compound & space group & system & method & remark & result \\
\hline
InAl7N8 & Cm & Ru on In's site, an ordered alloy & r²SCAN & - & distance from the Ru atom to its nearest neighbour, N (charge +3) 1.87 Å; displacement of the Ru atom from the lattice site (charge +3) 0.05 Å; distance from the Ru atom to its nearest neighbour, N (charge +2) 1.89 Å; displacement of the Ru atom from the lattice site (charge +2) 0.09 Å; distance from the Ru atom to its nearest neighbour, N (charge +1) 1.95 Å; displacement of the Ru atom from the lattice site (charge +1) 0.11 Å \\
wurtzite aluminium nitride & P6$_{3}$mc & ruthenium interstitial defect ($\mathrm{Ru_{i}}$) & r²SCAN & - & distance from the Ru atom to its nearest neighbour, N (charge +3) 2.02 Å; distance from the Ru atom to its nearest neighbour, N (charge +2) 2.15 Å; distance from the Ru atom to its nearest neighbour, N (charge +1) 2.24 Å; distance from the Ru atom to its nearest neighbour, N (charge 0) 2.18 Å; distance from the Ru atom to its nearest neighbour, N (charge -1) 1.97 Å; distance from the Ru atom to its nearest neighbour, N (charge -2) 2.07 Å \\
Al$_{7}$GaN$_{8}$ & Cm & aluminum-site ruthenium (RuAl), ordered-alloy cell, site 4b, N coordination number 4, mean interatomic distance to these N atoms 1.89 Å & HSE06 & - & distance from the Ru atom to its nearest neighbour, N (charge +2) 1.85 Å; displacement of the Ru atom from the lattice site (charge +2) 0.11 Å; distance from the Ru atom to its nearest neighbour, N (charge +1) 1.93 Å; displacement of the Ru atom from the lattice site (charge +1) 0.14 Å; distance from the Ru atom to its nearest neighbour, N (charge 0) 2.01 Å; displacement of the Ru atom from the lattice site (charge 0) 0.20 Å \\
h-boron nitride & P6$_{3}$/mmc & boron-site ruthenium (RuB) & r2SCAN+rVV10 & - & distance from the Ru atom to its nearest neighbour, N (charge -1) 1.99 Å; displacement of the Ru atom from the lattice site (charge -1) 1.37 Å; distance from the Ru atom to its nearest neighbour, N (charge -2) 1.99 Å; displacement of the Ru atom from the lattice site (charge -2) 1.06 Å \\
orthorhombic tritantalum pentanitride & - & tantalum-site ruthenium (RuTa), occupying 8f with 6 N neighbours at an average 2.09 Å & HSE06 & - & distance from the Ru atom to its nearest neighbour, N (charge +3) 1.94 Å; displacement of the Ru atom from the lattice site (charge +3) 0.13 Å; distance from the Ru atom to its nearest neighbour, N (charge 0) 1.92 Å; displacement of the Ru atom from the lattice site (charge 0) 0.04 Å; distance from the Ru atom to its nearest neighbour, N (charge -1) 1.99 Å; displacement of the Ru atom from the lattice site (charge -1) 0.07 Å \\
ScAl7N8 & Cm & Ru on Al's site, an ordered alloy, on the 2a site with 4 N neighbours at a mean 1.91 Å & r²SCAN & this charge state isn't settled & distance from the Ru atom to its nearest neighbour, N (charge -1) 2.11 Å; displacement of the Ru atom from the lattice site (charge -1) 0.13 Å \\
Al$_{3}$YN$_{4}$ & Cm & yttrium-site ruthenium (RuY), ordered alloy & DD-RSH-CAM & - & distance from the Ru atom to its nearest neighbour, N (charge +3) 1.82 Å; displacement of the Ru atom from the lattice site (charge +3) 0.04 Å; distance from the Ru atom to its nearest neighbour, N (charge +2) 1.86 Å; displacement of the Ru atom from the lattice site (charge +2) 0.02 Å; distance from the Ru atom to its nearest neighbour, N (charge +1) 1.92 Å; displacement of the Ru atom from the lattice site (charge +1) 0.11 Å \\